Relaxed structures from a DFT study of an Al vacancy near the interface of pseudomorphic Al0.5Ga0.5N on GaN(0001)

They can include metastable forms and reference structures, such as a clean host or a free molecule. Learned potentials proposed many of the starting structures, and made any amorphous part.

A periodic cell (Al79Ga240N320, net moment 3 μB), relaxed in HSE06:
639
Lattice="12.7344 11.0283 0 -12.7344 11.0283 0 0 0 25.6158" pbc="T T T"
N 0.003 1.84 0.726
N -4.778 4.595 0.681
N -1.589 4.598 0.726
N 1.59 4.594 0.682
N 4.775 4.582 0.735
N -6.37 7.35 0.681
N -3.185 7.353 0.726
N -0.008 7.352 0.683
N 3.172 7.359 0.735
N -11.14 10.109 0.726
N -7.962 10.106 0.682
N -4.775 10.108 0.726
N -1.596 10.106 0.682
N 1.589 10.113 0.728
N 4.758 10.119 0.69
N 7.971 10.12 0.73
N 11.142 10.11 0.682
N -9.554 12.859 0.683
N -6.366 12.863 0.728
N -3.186 12.858 0.683
N -0.002 12.868 0.727
N 3.175 12.871 0.683
N 6.368 12.869 0.726
N 9.552 12.871 0.682
N -4.777 15.605 0.69
N -1.592 15.624 0.726
N 1.587 15.625 0.682
N 4.776 15.625 0.726
N -3.169 18.387 0.73
N 0.002 18.381 0.682
N 3.186 18.381 0.726
N 6.366 7.353 0.891
Ga -3.188 3.677 1.335
Ga 0.004 3.679 1.348
Ga 3.172 3.665 1.338
Ga -4.782 6.43 1.335
Ga -1.591 6.437 1.35
Ga 1.576 6.429 1.338
Ga 4.753 6.421 1.339
Ga -9.546 9.192 1.349
Ga -6.373 9.185 1.335
Ga -3.181 9.192 1.349
Ga -0.008 9.188 1.337
Ga 6.361 9.22 1.321
Ga -11.139 11.948 1.35
Ga -7.965 11.941 1.337
Ga -1.597 11.941 1.337
Ga 11.139 11.947 1.335
Ga 4.765 11.957 1.339
Ga -3.183 14.692 1.339
Ga 0.004 14.708 1.348
Ga 3.176 14.706 1.336
Ga 6.371 14.709 1.347
Ga -4.754 17.442 1.321
Ga 1.589 17.46 1.336
Ga 4.78 17.464 1.348
Ga -0.004 20.216 1.336
Ga 3.182 9.196 1.36
Ga 9.559 9.196 1.357
Ga -4.772 11.946 1.35
Ga 1.593 11.953 1.35
Ga 7.967 11.961 1.35
Ga -6.364 14.701 1.36
Ga -1.578 17.463 1.351
N -3.186 3.677 3.297
N 0 3.677 3.304
N 3.178 3.672 3.298
N -4.779 6.432 3.296
N -1.592 6.435 3.305
N 1.585 6.431 3.299
N 4.766 6.428 3.307
N -9.55 9.191 3.305
N -6.37 9.188 3.297
N -3.183 9.191 3.305
N -0.004 9.189 3.298
N 3.182 9.193 3.311
N 6.364 9.202 3.297
N 9.553 9.193 3.309
N -11.142 11.947 3.305
N -7.962 11.945 3.298
N -4.775 11.947 3.306
N -1.594 11.945 3.298
N 1.592 11.949 3.306
N 11.14 11.947 3.297
N 4.771 11.951 3.298
N 7.961 11.953 3.305
N -6.367 14.703 3.311
N -3.184 14.7 3.299
N 0.001 14.706 3.304
N 3.18 14.705 3.297
N 6.368 14.707 3.304
N -4.768 17.454 3.297
N -1.587 17.462 3.306
N 1.59 17.461 3.297
N 4.776 17.463 3.304
N -0.003 20.218 3.297
Ga -0.002 1.838 3.933
Ga -4.776 4.596 3.935
Ga -1.594 4.595 3.933
Ga 1.591 4.595 3.937
Ga 4.771 4.592 3.935
Ga -6.367 7.352 3.936
Ga -3.187 7.351 3.933
Ga -0.002 7.353 3.937
Ga 3.178 7.351 3.935
Ga 6.367 7.353 3.915
Ga -11.144 10.108 3.933
Ga -7.959 10.109 3.936
Ga -4.778 10.107 3.933
Ga -1.593 10.109 3.937
Ga 1.587 10.11 3.936
Ga 4.774 10.114 3.937
Ga 7.958 10.112 3.934
Ga 11.144 10.111 3.938
Ga -9.552 12.865 3.937
Ga -6.369 12.863 3.935
Ga -3.183 12.864 3.938
Ga -0.003 12.866 3.933
Ga 3.182 12.87 3.937
Ga 6.365 12.868 3.933
Ga 9.552 12.869 3.936
Ga -4.773 15.621 3.938
Ga -1.593 15.622 3.933
Ga 1.591 15.625 3.936
Ga 4.773 15.624 3.932
Ga -3.183 18.38 3.934
Ga 0.002 18.382 3.937
Ga 3.182 18.38 3.933
N -0.001 1.838 5.892
N -4.776 4.596 5.894
N -1.593 4.595 5.892
N 1.591 4.595 5.894
N 4.773 4.593 5.894
N -6.368 7.352 5.894
N -3.186 7.352 5.892
N -0.002 7.353 5.895
N 3.181 7.353 5.894
N 6.366 7.353 5.882
N -11.144 10.109 5.892
N -7.96 10.109 5.894
N -4.777 10.108 5.892
N -1.593 10.109 5.895
N 1.589 10.11 5.894
N 4.773 10.111 5.895
N 7.958 10.11 5.893
N 11.143 10.11 5.895
N -9.552 12.866 5.895
N -6.369 12.864 5.894
N -3.185 12.866 5.895
N -0.002 12.866 5.892
N 3.182 12.867 5.895
N 6.366 12.867 5.892
N 9.55 12.867 5.894
N -4.776 15.622 5.895
N -1.593 15.623 5.893
N 1.591 15.624 5.894
N 4.774 15.623 5.892
N -3.184 18.381 5.893
N 0 18.381 5.894
N 3.182 18.38 5.892
Ga -3.184 3.677 6.526
Ga -0.002 3.676 6.527
Ga 3.182 3.676 6.527
Ga -4.777 6.433 6.527
Ga -1.594 6.433 6.527
Ga 1.59 6.433 6.527
Ga 4.776 6.434 6.521
Ga -9.552 9.19 6.527
Ga -6.368 9.19 6.527
Ga -3.186 9.19 6.527
Ga -0.002 9.19 6.528
Ga 3.181 9.191 6.526
Ga 6.366 9.189 6.521
Ga 9.55 9.191 6.526
Ga -11.144 11.947 6.527
Ga -7.96 11.947 6.527
Ga -4.777 11.946 6.527
Ga -1.593 11.947 6.527
Ga 1.59 11.948 6.527
Ga 4.774 11.948 6.527
Ga 7.957 11.948 6.526
Ga 11.142 11.948 6.527
Ga -6.369 14.703 6.526
Ga -3.184 14.704 6.527
Ga -0.002 14.704 6.527
Ga 3.183 14.705 6.527
Ga 6.366 14.705 6.526
Ga -4.778 17.463 6.522
Ga -1.593 17.461 6.527
Ga 1.591 17.462 6.527
Ga 4.774 17.461 6.526
Ga -0.001 20.219 6.527
N -3.185 3.676 8.484
N -0.002 3.676 8.486
N 3.182 3.676 8.484
N -4.777 6.433 8.484
N -1.594 6.433 8.486
N 1.59 6.433 8.484
N 4.774 6.433 8.483
N -9.552 9.19 8.486
N -6.368 9.19 8.484
N -3.185 9.19 8.486
N -0.001 9.19 8.485
N 3.182 9.19 8.486
N 6.366 9.19 8.481
N 9.549 9.19 8.486
N -11.144 11.947 8.486
N -7.96 11.947 8.484
N -4.777 11.947 8.487
N -1.593 11.947 8.484
N 1.59 11.947 8.487
N 4.774 11.948 8.484
N 7.957 11.948 8.486
N 11.141 11.948 8.484
N -6.369 14.704 8.486
N -3.185 14.704 8.484
N -0.002 14.704 8.486
N 3.182 14.705 8.484
N 6.365 14.704 8.486
N -4.777 17.462 8.481
N -1.593 17.461 8.486
N 1.591 17.462 8.484
N 4.774 17.461 8.486
N -0.001 20.219 8.484
Ga -0.003 1.837 9.119
Ga -4.776 4.596 9.117
Ga -1.594 4.594 9.12
Ga 1.591 4.596 9.117
Ga 4.773 4.595 9.118
Ga -6.368 7.353 9.117
Ga -3.186 7.351 9.12
Ga -0.001 7.353 9.117
Ga 3.182 7.351 9.118
Ga 6.367 7.353 9.115
Ga -11.145 10.109 9.12
Ga -7.959 10.109 9.117
Ga -4.778 10.108 9.12
Ga -1.592 10.11 9.117
Ga 1.589 10.109 9.12
Ga 4.775 10.11 9.115
Ga 7.956 10.108 9.118
Ga 11.142 10.11 9.117
Ga -9.551 12.867 9.117
Ga -6.37 12.865 9.12
Ga -3.184 12.867 9.117
Ga -0.003 12.866 9.12
Ga 3.183 12.867 9.117
Ga 6.365 12.866 9.119
Ga 9.55 12.867 9.117
Ga -4.776 15.625 9.115
Ga -1.594 15.623 9.119
Ga 1.591 15.624 9.117
Ga 4.773 15.623 9.12
Ga -3.187 18.38 9.118
Ga 0 18.381 9.117
Ga 3.181 18.38 9.12
N -0.004 1.837 11.079
N -4.775 4.596 11.074
N -1.596 4.594 11.079
N 1.592 4.596 11.074
N 4.771 4.594 11.078
N -6.367 7.353 11.074
N -3.188 7.351 11.08
N 0 7.353 11.074
N 3.18 7.351 11.078
N 6.368 7.353 11.072
N -11.146 10.108 11.079
N -7.958 10.11 11.074
N -4.779 10.107 11.079
N -1.591 10.11 11.074
N 1.588 10.108 11.079
N 4.776 10.111 11.073
N 7.955 10.108 11.078
N 11.143 10.111 11.073
N -9.55 12.867 11.074
N -6.371 12.865 11.079
N -3.183 12.867 11.074
N -0.004 12.865 11.079
N 3.184 12.868 11.074
N 6.363 12.865 11.079
N 9.551 12.868 11.074
N -4.775 15.625 11.073
N -1.596 15.622 11.079
N 1.592 15.625 11.074
N 4.771 15.622 11.079
N -3.188 18.379 11.078
N 0.001 18.382 11.074
N 3.18 18.379 11.079
Ga -3.187 3.675 11.717
Ga 0 3.677 11.706
Ga 3.18 3.675 11.716
Ga -4.779 6.432 11.717
Ga -1.592 6.434 11.706
Ga 1.588 6.432 11.716
Ga 4.776 6.434 11.704
Ga -9.55 9.191 11.706
Ga -6.371 9.189 11.717
Ga -3.183 9.191 11.706
Ga -0.004 9.189 11.716
Ga 3.184 9.191 11.705
Ga 6.363 9.189 11.715
Ga 9.551 9.191 11.704
Ga -11.142 11.948 11.706
Ga -7.963 11.946 11.716
Ga -4.775 11.948 11.705
Ga -1.596 11.946 11.717
Ga 1.592 11.948 11.705
Ga 4.772 11.946 11.716
Ga 7.959 11.948 11.705
Ga 11.139 11.946 11.716
Ga -6.367 14.705 11.705
Ga -3.187 14.703 11.716
Ga 0 14.705 11.706
Ga 3.18 14.703 11.717
Ga 6.367 14.706 11.706
Ga -4.779 17.46 11.715
Ga -1.592 17.462 11.705
Ga 1.588 17.46 11.717
Ga 4.776 17.462 11.706
Ga -0.004 20.217 11.716
N -3.215 3.659 13.684
N 0.029 3.694 13.66
N 3.152 3.659 13.683
N -4.807 6.416 13.684
N 1.56 6.416 13.683
N -1.563 6.451 13.66
N 4.805 6.451 13.659
N -9.521 9.208 13.66
N -6.399 9.173 13.684
N -3.154 9.208 13.66
N -0.032 9.173 13.683
N 3.213 9.208 13.659
N 6.336 9.173 13.683
N 9.58 9.208 13.659
N -7.99 11.929 13.683
N -1.623 11.93 13.684
N 4.744 11.93 13.683
N 11.111 11.93 13.683
N -11.113 11.965 13.66
N -4.746 11.965 13.66
N 1.621 11.966 13.659
N 7.989 11.965 13.659
N -6.338 14.722 13.659
N -3.215 14.687 13.683
N 0.03 14.722 13.66
N 3.152 14.687 13.684
N 6.397 14.723 13.66
N -4.807 17.444 13.683
N 1.561 17.444 13.684
N -1.562 17.479 13.659
N 4.805 17.479 13.66
N -0.031 20.201 13.683
Ga 0.002 1.84 14.278
Al -4.778 4.595 14.265
Ga -1.59 4.597 14.278
Al 1.589 4.595 14.264
Ga 4.777 4.597 14.277
Al -6.37 7.351 14.265
Ga -3.182 7.354 14.278
Al -0.003 7.352 14.264
Ga 3.185 7.354 14.277
Al 6.365 7.352 14.264
Ga -11.141 10.111 14.278
Al -7.961 10.108 14.265
Ga -4.774 10.111 14.278
Al -1.594 10.109 14.265
Ga 1.592 10.111 14.277
Al 4.773 10.109 14.263
Ga 7.96 10.111 14.277
Al 11.141 10.109 14.263
Al -9.553 12.865 14.264
Ga -6.366 12.867 14.277
Al -3.186 12.865 14.264
Ga 0.001 12.868 14.278
Al 3.181 12.866 14.264
Ga 6.369 12.868 14.277
Al 9.549 12.866 14.264
Al -4.777 15.623 14.263
Ga -1.59 15.625 14.277
Al 1.589 15.623 14.265
Ga 4.777 15.625 14.278
Ga -3.182 18.382 14.277
Al -0.002 18.38 14.264
Ga 3.185 18.382 14.278
N 0.028 1.855 16.236
N -4.809 4.577 16.161
N -1.564 4.612 16.236
N 1.558 4.576 16.159
N 4.803 4.612 16.235
N -6.4 7.333 16.161
N -0.034 7.334 16.16
N 6.334 7.334 16.16
N -3.156 7.369 16.236
N 3.211 7.369 16.235
N -11.114 10.126 16.236
N -7.992 10.09 16.161
N -4.748 10.126 16.236
N -1.625 10.091 16.161
N 1.618 10.127 16.234
N 4.742 10.092 16.159
N 7.987 10.127 16.235
N 11.111 10.092 16.159
N -9.584 12.847 16.16
N -3.217 12.847 16.16
N 3.15 12.848 16.16
N 9.518 12.848 16.16
N -6.339 12.882 16.234
N 0.027 12.883 16.236
N 6.395 12.884 16.235
N -4.808 15.605 16.159
N -1.564 15.64 16.235
N 1.558 15.605 16.161
N 4.803 15.64 16.236
N -3.155 18.397 16.235
N -0.033 18.362 16.16
N 3.212 18.397 16.236
Ga -3.193 3.672 16.805
Al 0.005 3.68 16.8
Ga 3.173 3.67 16.802
Ga -4.785 6.428 16.805
Al -1.588 6.437 16.8
Ga 1.581 6.428 16.802
Al 4.78 6.437 16.799
Al -9.546 9.193 16.8
Ga -6.377 9.185 16.805
Al -3.179 9.193 16.8
Ga -0.01 9.185 16.804
Al 3.187 9.195 16.796
Ga 6.357 9.186 16.802
Al 9.557 9.195 16.796
Ga -7.969 11.942 16.804
Al -4.771 11.95 16.799
Ga -1.602 11.942 16.804
Ga 4.765 11.944 16.803
Ga 11.133 11.943 16.804
Al -11.138 11.95 16.8
Al 1.596 11.951 16.8
Al 7.964 11.952 16.798
Al -6.362 14.706 16.796
Ga -3.193 14.699 16.803
Al 0.004 14.708 16.8
Ga 3.173 14.7 16.805
Al 6.372 14.708 16.801
Ga -4.785 17.456 16.802
Al -1.586 17.464 16.798
Ga 1.582 17.456 16.804
Al 4.78 17.464 16.8
Ga -0.01 20.214 16.804
N 0.034 3.697 18.695
N -1.559 6.453 18.694
N 4.809 6.454 18.695
N -9.517 9.21 18.694
N -3.151 9.21 18.694
N 3.215 9.213 18.688
N 9.588 9.213 18.689
N -11.109 11.967 18.694
N -4.742 11.966 18.694
N 1.624 11.968 18.694
N 7.993 11.97 18.692
N -6.333 14.721 18.688
N 0.033 14.725 18.695
N 6.4 14.724 18.695
N -1.556 17.481 18.692
N 4.809 17.481 18.695
N -3.215 3.659 18.764
N 3.15 3.657 18.761
N -4.808 6.415 18.764
N 1.558 6.415 18.76
N -6.399 9.172 18.764
N -0.033 9.172 18.763
N 6.335 9.174 18.762
N -7.991 11.929 18.763
N -1.624 11.929 18.764
N 4.743 11.932 18.761
N 11.111 11.931 18.763
N -3.215 14.685 18.761
N 3.151 14.687 18.764
N -4.807 17.444 18.762
N 1.56 17.444 18.763
N -0.031 20.201 18.763
Ga 0.009 1.844 19.333
Al -4.782 4.592 19.333
Ga -1.583 4.601 19.333
Al 1.587 4.593 19.333
Ga 4.784 4.595 19.324
Al -6.374 7.349 19.332
Al -0.007 7.349 19.332
Ga -3.176 7.357 19.333
Ga 3.187 7.361 19.324
Al 6.363 7.351 19.325
Ga -11.134 10.114 19.333
Al -7.965 10.106 19.332
Ga -4.768 10.113 19.333
Al -1.599 10.106 19.332
Ga 1.598 10.116 19.332
Al 4.766 10.109 19.326
Ga 7.971 10.117 19.327
Al 11.138 10.108 19.331
Al -9.557 12.863 19.332
Ga -6.359 12.87 19.332
Al -3.19 12.862 19.332
Ga 0.007 12.872 19.333
Al 3.176 12.864 19.332
Ga 6.375 12.871 19.334
Al 9.545 12.865 19.332
Al -4.782 15.617 19.326
Ga -1.585 15.629 19.334
Al 1.585 15.621 19.332
Ga 4.783 15.628 19.334
Ga -3.172 18.388 19.327
Al -0.006 18.378 19.331
Ga 3.192 18.385 19.333
N -4.811 4.574 21.226
N 1.56 4.577 21.227
N -6.403 7.331 21.225
N -0.036 7.333 21.224
N 6.336 7.335 21.229
N -7.994 10.088 21.225
N -1.629 10.088 21.224
N 4.733 10.091 21.215
N 11.111 10.093 21.224
N -9.585 12.846 21.224
N -3.22 12.844 21.224
N 3.145 12.848 21.224
N 9.517 12.848 21.224
N -4.814 15.597 21.215
N 1.554 15.604 21.225
N -0.034 18.362 21.224
N 0.032 1.858 21.295
N -1.56 4.614 21.294
N 4.81 4.607 21.281
N -3.154 7.369 21.294
N 3.21 7.377 21.281
N -11.111 10.127 21.294
N -4.746 10.125 21.294
N 1.618 10.13 21.294
N 7.997 10.129 21.283
N -6.337 12.88 21.294
N 0.027 12.886 21.295
N 6.396 12.882 21.296
N -1.565 15.642 21.296
N 4.805 15.641 21.295
N -3.149 18.405 21.283
N 3.214 18.398 21.294
Al 4.781 6.437 21.833
Ga 6.358 9.182 21.843
Ga -4.788 17.459 21.844
Ga -3.193 3.672 21.863
Al 0.007 3.681 21.865
Ga 3.177 3.671 21.864
Ga -4.786 6.427 21.863
Al -1.587 6.437 21.864
Ga 1.583 6.431 21.864
Al -9.545 9.193 21.864
Ga -6.378 9.183 21.862
Al -3.18 9.192 21.864
Ga -0.012 9.185 21.862
Al 3.186 9.196 21.861
Al 9.559 9.196 21.858
Ga -7.97 11.94 21.862
Al -4.771 11.948 21.864
Ga -1.603 11.941 21.862
Ga 4.762 11.941 21.863
Ga 11.134 11.945 21.862
Al -11.137 11.95 21.864
Al 1.594 11.953 21.864
Al 7.966 11.951 21.864
Al -6.362 14.705 21.861
Ga -3.197 14.697 21.863
Al 0.002 14.709 21.865
Ga 3.171 14.7 21.862
Al 6.372 14.707 21.865
Al -1.587 17.467 21.864
Ga 1.582 17.457 21.862
Al 4.78 17.464 21.864
Ga -0.008 20.213 21.862
N 4.599 6.332 23.694
N 6.331 9.441 23.75
N 3.142 3.638 23.823
N -3.215 3.664 23.822
N 0.035 3.698 23.76
N -4.811 6.414 23.822
N 1.538 6.416 23.823
N -1.563 6.455 23.759
N -9.515 9.209 23.76
N -6.402 9.168 23.822
N -3.151 9.208 23.76
N -0.039 9.171 23.822
N 3.205 9.219 23.761
N 9.598 9.219 23.758
N -7.995 11.921 23.822
N -1.623 11.92 23.821
N 11.112 11.933 23.822
N -11.109 11.963 23.759
N -4.74 11.96 23.76
N 1.621 11.973 23.761
N 4.724 11.954 23.823
N 8.006 11.989 23.76
N -6.333 14.709 23.761
N -3.206 14.658 23.823
N 0.034 14.726 23.761
N 3.145 14.694 23.822
N 6.402 14.727 23.76
N -4.579 17.307 23.75
N 1.563 17.444 23.821
N -1.534 17.483 23.759
N 4.811 17.482 23.759
N -0.03 20.2 23.822
Ga 0.009 1.844 24.389
Al -4.779 4.594 24.397
Ga -1.585 4.602 24.389
Al 1.59 4.594 24.396
Ga 4.785 4.563 24.409
Al -6.372 7.349 24.397
Ga -3.182 7.354 24.389
Al -0.015 7.352 24.399
Ga 3.161 7.378 24.409
Ga -11.135 10.111 24.389
Al -7.963 10.102 24.398
Ga -4.772 10.107 24.389
Al -1.598 10.103 24.398
Ga 1.583 10.119 24.39
Al 4.723 10.14 24.418
Ga 8.002 10.134 24.404
Al 11.149 10.115 24.398
Al -3.183 12.847 24.399
Al -9.558 12.853 24.399
Ga -6.364 12.854 24.39
Ga 0 12.872 24.389
Al 3.167 12.88 24.399
Ga 6.371 12.871 24.387
Al 9.555 12.877 24.398
Al -4.777 15.565 24.418
Ga -1.589 15.627 24.387
Al 1.585 15.626 24.397
Ga 4.78 15.628 24.388
Ga -3.144 18.408 24.404
Al 0.008 18.381 24.399
Ga 3.192 18.383 24.389
